Simulation summary

Zr3Hf2ScN6(001) slab (space group C2/m), terminated by half a plane of Zr over 3 N | DFT (r2SCAN) | azimuthally averaged tensile surface stress 0.8 N/m
AlAgTeS(11-1) slab (space group Cc), terminated by Te over Al, from the bulk band edges | r2SCAN+rVV10 | IP 5.80 eV
Bi2Ca6AsP (space group P21/c), Li at the Ca position (Li_Ca), site 4e at 0.14 0.04 0.25 | r2SCAN+rVV10 with HSE06 band edges (remark: further charges may be stable) | (0/1-) acceptor level above the valence band 0.23 eV | (0/1-) acceptor level below the conduction band 1.14 eV
beta-Ga2O3 (space group C2/m), Be on Ga's site next to C on O's site | hybrid DFT (HSE06) | metastable (4+/3+) transition level above the valence band 1.45 eV | metastable (4+/3+) transition level below the conduction band 2.73 eV | metastable (3+/2+) triple donor level above the valence band 3.34 eV | metastable (3+/2+) triple donor level below the conduction band 0.84 eV | metastable (2+/1+) double donor level above the valence band 2.54 eV | metastable (2+/1+) double donor level below the conduction band 1.64 eV